First-principles data

| Crystal | Symmetry | Case | Method | Remark | Result | experiment |
|---|---|---|---|---|---|---|
| GeSSe | P3m1 | sheet, 1 layer | PBEsol+D3 | doubtful | electron affinity (EA) 5.9 eV | - |
| HgCdSTe (112̄0) surface | P3m1 | film 6.6 angstroms in thickness | HSE | - | electron affinity (EA) 3.9 eV | - |
| SiC (101̄0) surface | P6₃/mmc | film 10.0 angstroms in thickness | PBE+D3(BJ) | - | E_vac − EF 6.0 eV | SiC (phase not stated): work function 3.5 eV (thermionic emission) |
| InAlSc₃N₅ | Cm | neutral Sc vacancy defect (site 3 of 3), 30-atom supercell | GGA-PBE | - | average outward displacement of the defect's nearest neighbors 0.150 Å; maximum displacement of a host atom from its unrelaxed position 0.200 Å | - |
| SnPbSTe | R3m | - | PET-OMAD-S (machine-learned potential) | - | volume 28 Å^3/atom | - |
| SnAg₂BaS₄ | I222 | Bi at the Sn position, sublattice concentration 1/4 | SevenNet-0 (machine-learned potential) | - | ΔE_sub 0.9 eV | - |
| WMo3Se3S3Te2 | Pm | neutral S-on-Se antisite (site 3 of 3), 24-atom cell, from the pure elements | r2SCAN+rVV10 | doubtful: it includes the strain energy of another functional's geometry | defect formation enthalpy ΔHf -0.4 eV | - |
| MoSiC₂ | P4̄m2 | Sb at the Mo position, sublattice concentration 1/8 | WC | - | density of electronic states g(E) within roughly 0.4 eV on either side of the Fermi level 0.603 states/eV per atom | - |